Simulation summary

triclinic Tl4Ge2Te5 [P-1] was studied in r2SCAN+rVV10, where its ΔH_f equals -0.24 eV atom⁻¹.
rhombohedral Ca2BN2Br [R-3m] was studied in HSE, where its ΔH_f equals -1.50 eV atom⁻¹.
orthorhombic perovskite sodium manganese trifluoride was studied in HSE, where its ΔH_f equals -2.90 eV atom⁻¹.
Within r²SCAN, monoclinic ThC7 [C2/m] is found to have a ΔH_f of -0.07 eV atom⁻¹.
orthorhombic KYbMn2O6 [Cmmm] was studied in r²SCAN, where its ΔH_f equals -2.33 eV atom⁻¹.
orthorhombic ScCrZrO5 [Cmc2_1] was studied in GGA-PBE, where its ΔH_f equals -2.94 eV atom⁻¹.
trigonal Li5Ca3MnN6 [P31m] was studied in r²SCAN, where its ΔH_f equals -0.76 eV atom⁻¹.
Within GGA-PBE, L21 Pd2ZrIn is found to have a ΔH_f of -0.70 eV atom⁻¹.
Within r²SCAN, monoclinic LaLuTa2O8 [C2] is found to have a ΔH_f of -3.50 eV atom⁻¹.
TlHg3O2F3 [Cm] was studied in GGA-PBE, where its ΔH_f equals -1.01 eV atom⁻¹.
Within GGA-PBE, orthorhombic TaIrB [Pmma] is found to have a ΔH_f of -0.63 eV atom⁻¹.
monoclinic CrNp2VO6 [P2_1/c] was studied in r²SCAN, where its ΔH_f equals -3.08 eV atom⁻¹.